Calculated properties

compound; case; theory; remark; transition level above valence band of In0.5Ga0.5As (+2/+1) [eV]
Ga dangling bond (backed by three As) with Si in place of the Ga near the interface of Al2O3 on In0.5Ga0.5As(110); 0.8 Å inside In0.5Ga0.5As from its lower (110) interface with Al2O3 (interface 2); TASK; "one site in one model; one charge is only metastable; the same calculation in HSE06 missed its lab check"; -0.05